Computed values

a-InGaZnO4 model prepared by cooling at 270 K/ps, O atom (bonded to 1 In, 1 Ga and 2 Zn at 1.89 to 2.37 Å), quenched, defect-free, sample ID 5 by r²SCAN with semicore states (remark: such values missed their lab check; a learned potential made the glass; the sign means little, as η is near 1) => quadrupole coupling C_Q of ¹⁷O -1.61 MHz